Within r2SCAN meta-GGA, the (110) surface of PtAg2Cu3 [Pmmm] (6.6 Å film) is found to have an E_vac − EF of 4.78 eV. Within HSE06 hybrid DFT, the point defect Sb_Se (site 1 of 2) in a sheet of ReSeTe (on 1 of 12 sublattice sites) (remark: doubtful: the k-mesh, or the interpolation on it, may be too coarse) is found to have an E_vac − EF of 4.86 eV. a Ta₂Pd(110) slab [No. 69] (13.8 Å thick film) was studied in HSE06 hybrid DFT, where its E_vac − EF equals 4.24 eV. The point defect As_Se⁰ in a sheet of AsSeCl (periodic cell with 36 atoms) was studied in r2SCAN meta-GGA (remark: doubtful), where its E_vac − EF equals 5.65 eV. a CoPt₂Cu₂(112̄0) slab [No. 160] (8.0 Å thick film) was studied in DFT (PBEsol), where its E_vac − EF equals 4.93 eV. Within DFT (PBEsol), a cobalt pyrovanadate(010) slab [No. 12] (8.5 Å thick film) is found to have an E_vac − EF of 5.83 eV. Within HSE06 hybrid DFT, a sheet of Ti2MnTe6 [C2/m] (2 layers) is found to have an E_vac − EF of 5.04 eV. Within r²SCAN+SOC, an Y₃GeTe₂(112̄0) slab [No. 164] (8.5 Å thick film) is found to have an E_vac − EF of 3.32 eV. Within r2SCAN meta-GGA, a Cu₃Al₄(112̄0) slab [No. 166] (7.0 Å thick film) is found to have an E_vac − EF of 4.43 eV. Within DFT-LDA, a ThCr2Si2-type LaCo₂P₂(101) slab [No. 139] (10.6 Å thick film) is found to have an E_vac − EF of 4.68 eV. Within DFT (PBEsol), an InTeS₂(101̄0) slab [No. 166] (5.4 Å thick film) is found to have an E_vac − EF of 5.11 eV. an Ir₅Rh(110) slab [No. 38] (4.6 Å thick film) was studied in BLYP, where its E_vac − EF equals 4.59 eV. a MnPt₇Ge₂(100) slab [No. 139] (5.9 Å thick film) was studied in DFT (PBEsol), where its E_vac − EF equals 5.11 eV. The (100) surface of Zr3CP [Cmcm] (6.9 Å film) was studied in DFT (PBEsol), where its E_vac − EF equals 3.35 eV. The (010) surface of Zr2Ta3Ge4 [P21/c] (13.9 Å film) was studied in optB86b-vdW, where its E_vac − EF equals 3.88 eV. Within DFT (PBEsol), the (001) surface of LaRhSn2 [Cmcm] (6.9 Å film) is found to have an E_vac − EF of 4.04 eV.